## α-cristobalite SiO2(101) slab bearing 4.9 single silanols (≡Si-OH) per square nanometer of surface, band of the Si-O stretch of OH bonded to Si (mixed with the bend of OH bonded to Si; motion of the slab's own bonds; the lower in wavenumber of 2 such; 3 modes per cell) at the reacting site before the step O-SiMe3* + [AlMe2(OiPr)]2 → O-Al2Me3(OiPr)2* + SiMe4 (earlier: SiMe3(NMe2) binds at O-H and loses NMe2 as HNMe2), 1.6 nm² supercell
rev-vdW-DF2 results
remark: such values missed their lab check in r2SCAN+rVV10
harmonic wavenumber (intensity-weighted mean): 886 cm-1